{"compound": "delta-WN (11-20)", "system": "t_film = 7.2 Å", "method": "DFT (PBEsol)", "density of states within about 0.2 eV of the Fermi energy [states/eV per atom]": 0.625}
{"compound": "B19 TiPt (100)", "space_group": "Pmma", "system": "t_film = 9.1 Å", "method": "r2SCAN meta-GGA", "remark": "doubtful: the cells may differ in a second way, such as a distortion that only some of them made, so their differences needn't come from the stated change", "density of states within about 0.2 eV of the Fermi energy [states/eV per atom]": 1.099}
{"compound": "WTiO4 (010)", "space_group": "Cmmm", "system": "t_film = 10.4 Å", "method": "vdW-DF-C09", "density of states within about 0.2 eV of the Fermi energy [states/eV per atom]": 0.667}
{"compound": "rhombohedral NiS", "method": "DFT (PBEsol)", "density of states within about 0.2 eV of the Fermi energy [states/eV per atom]": 0.461}